Calculated properties

gas-phase dissociation tBuNH2 → (CH3)2CNH2 + CH3, parent molecule: tert-butylamine
functional: CCSD(T)//ωB97X-D3(BJ)
remark: not checked against measurements
bond dissociation energy at 0 K: 3.50 eV

the gas-phase dissociation NbI3 → NbI2 + I
functional: CCSD(T)//ωB97X-D3(BJ)
remark: not checked against measurements
bond dissociation energy at 0 K: 2.89 eV

removal of one oxygen atom from an isolated Si(O)H molecule to leave SiH
functional: PBE0-D3(BJ)//ωB97X-D3(BJ)
remark: not checked against measurements
bond dissociation energy at 0 K: 5.90 eV

the gas-phase dissociation toluene → C7H7 (SMILES Cc1[c]cccc1) + H
functional: ωB97M-V//ωB97X-D3(BJ)
remark: not checked against measurements
bond dissociation energy at 0 K: 4.82 eV

gas-phase dissociation InMeBr2 → InMeBr + Br
functional: CCSD(T)//ωB97X-D3(BJ)
remark: not checked against measurements
bond dissociation energy at 0 K: 3.42 eV

the gas-phase dissociation Cu(OiPr) → Cu + OiPr
functional: ωB97M-V//ωB97X-D3(BJ)
remark: not checked against measurements
bond dissociation energy at 0 K: 2.63 eV

gas-phase dissociation i-C4H10 → tBu + H, parent molecule: isobutane
functional: PBE0-D3(BJ)//ωB97X-D3(BJ)
remark: not checked against measurements
bond dissociation energy at 0 K: 3.85 eV

dissociation of gaseous Mn(O2CH)2 into Mn(O2CH) and O2CH
functional: PBE0-D3(BJ)//ωB97X-D3(BJ)
remark: not checked against measurements
bond dissociation energy at 0 K: 4.70 eV

gas-phase dissociation AlMeF2 → AlMeF + F
functional: B2GP-PLYP-D3(BJ)//ωB97X-D3(BJ)
remark: not checked against measurements
bond dissociation energy at 0 K: 6.77 eV

the gas-phase dissociation GeF4(py) → GeF4 + pyridine, py: pyridine
functional: ωB97M-V//ωB97X-D3(BJ)
remark: not checked against measurements
bond dissociation energy at 0 K: 0.81 eV

gas-phase dissociation SiCl2(NEt2) → SiCl(NEt2) + Cl
functional: PBE0-D3(BJ)//ωB97X-D3(BJ)
remark: not checked against measurements
bond dissociation energy at 0 K: 2.85 eV

gas-phase dissociation SiMe(SiH3) → Si(SiH3) + CH3
functional: ωB97M-V//ωB97X-D3(BJ)
remark: not checked against measurements
bond dissociation energy at 0 K: 3.12 eV

gas-phase dissociation HfMe(OMe) → Hf(OMe) + CH3
functional: ωB97M-V//ωB97X-D3(BJ)
remark: not checked against measurements
bond dissociation energy at 0 K: 2.93 eV

removal of one hydrogen atom from an isolated SiHFCl2 molecule to leave SiFCl2
functional: CCSD(T)//ωB97X-D3(BJ)
remark: not checked against measurements
bond dissociation energy at 0 K: 4.05 eV

the gas-phase dissociation Te(tBu)2 → Te(tBu) + tBu
functional: B2GP-PLYP-D3(BJ)//ωB97X-D3(BJ)
remark: not checked against measurements
bond dissociation energy at 0 K: 1.93 eV

the gas-phase dissociation AsOCl3 → AsOCl2 + Cl
functional: r2SCAN-D4//ωB97X-D3(BJ)
remark: not checked against measurements
bond dissociation energy at 0 K: 2.74 eV

gas-phase dissociation HfCl4(SMe2) → HfCl3(SMe2) + Cl
functional: PBE0-D3(BJ)//ωB97X-D3(BJ)
remark: not checked against measurements
bond dissociation energy at 0 K: 5.06 eV

removal of one hydrogen atom from an isolated CHBrI2 molecule to leave CBrI2
functional: ωB97M-V//ωB97X-D3(BJ)
remark: not checked against measurements
bond dissociation energy at 0 K: 3.92 eV

gas-phase dissociation SnMeI2 → SnMeI + I
functional: ωB97M-V//ωB97X-D3(BJ)
remark: not checked against measurements
bond dissociation energy at 0 K: 1.35 eV

the gas-phase dissociation AsClBr2 → AsBr2 + Cl
functional: CCSD(T)//ωB97X-D3(BJ)
remark: not checked against measurements
bond dissociation energy at 0 K: 3.05 eV

reaction Ni(CO)(g) → Ni(g) + CO(g)
functional: B2GP-PLYP-D3(BJ)//ωB97X-D3(BJ)
remark: not checked against measurements; the double hybrid and the other functionals disagree
bond dissociation energy at 0 K: 2.81 eV

removal of one chlorine atom from an isolated BHFCl molecule to leave BHF
functional: ωB97M-V//ωB97X-D3(BJ)
remark: not checked against measurements
bond dissociation energy at 0 K: 5.39 eV

gas-phase dissociation TiCl(OMe)3 → Ti(OMe)3 + Cl
functional: ωB97M-V//ωB97X-D3(BJ)
remark: not checked against measurements
bond dissociation energy at 0 K: 4.16 eV

removal of one hydrogen atom from an isolated AlH3(C2H4) molecule to leave AlH2(C2H4)
functional: B2GP-PLYP-D3(BJ)//ωB97X-D3(BJ)
remark: not checked against measurements
bond dissociation energy at 0 K: 2.79 eV

removal of one hydrogen atom from an isolated CoH(CO)4 molecule to leave Co(CO)4
functional: ωB97M-V//ωB97X-D3(BJ)
remark: not checked against measurements; the double hybrid and the other functionals disagree
bond dissociation energy at 0 K: 2.50 eV

dissociation of gaseous InF(NH2)2 into InF(NH2) and NH2
functional: PBE0-D3(BJ)//ωB97X-D3(BJ)
remark: not checked against measurements
bond dissociation energy at 0 K: 2.83 eV

removal of one fluorine atom from an isolated MnF4 molecule to leave MnF3
functional: ωB97M-V//ωB97X-D3(BJ)
remark: not checked against measurements
bond dissociation energy at 0 K: 2.26 eV

the gas-phase dissociation MoMe5 → MoMe4 + CH3
functional: B2GP-PLYP-D3(BJ)//ωB97X-D3(BJ)
remark: not checked against measurements
bond dissociation energy at 0 K: 1.34 eV

fragmentation of SiS into silicon and sulfur atoms in the vapor phase
functional: CCSD(T)//ωB97X-D3(BJ)
remark: not checked against measurements
bond dissociation energy at 0 K: 6.21 eV

the gas-phase dissociation SiBrI2 → SiI2 + Br
functional: B2GP-PLYP-D3(BJ)//ωB97X-D3(BJ)
remark: not checked against measurements
bond dissociation energy at 0 K: 2.31 eV

the gas-phase dissociation GaMeBr2 → GaBr2 + CH3
functional: ωB97M-V//ωB97X-D3(BJ)
remark: not checked against measurements
bond dissociation energy at 0 K: 3.11 eV

the gas-phase dissociation TiCp2Cl → TiCp2 + Cl
functional: r2SCAN-D4//ωB97X-D3(BJ)
remark: not checked against measurements
bond dissociation energy at 0 K: 4.45 eV